DFT results

Within GGA-PBEsol, MnFe2Si (Fm-3m) is found to have a mean carrier speed at the Fermi energy of 1.343 10⁵ m/s, a spin polarization P close to the Fermi level of 98.08 %, a C11 of 288.7 GPa, a C12 of 253.2 GPa, a C44 of 185.3 GPa and a highest spin moment of any atom of 2.429 μ_B.